Within r²SCAN, Cd migration by the interstitial mechanism in Ta2AlC [P63/mmc] is found to have a μ(Cd) at the transition state of 0 μ_B, a relaxation volume at the saddle point of 17.2 Å3, a shortest Cd-Al interatomic distance at the saddle point of 2.41 Å and a shortest Cd-Ta interatomic distance at the saddle point of 2.83 Å.